First-principles data

SiF$_{2}$ on Ir(111) bearing a (2×2) quarter layer of O at fcc sites, associative (non-dissociative) adsorption at 0.98 nm⁻² / r2SCAN+rVV10 (remark: a bond of the surface opens) / shortest bond from adsorbate Si to surface Ir: 2.36 Å / shortest bond from adsorbate Si to surface O: 1.63 Å / largest change in Si-F bond length on adsorption: -0.018 Å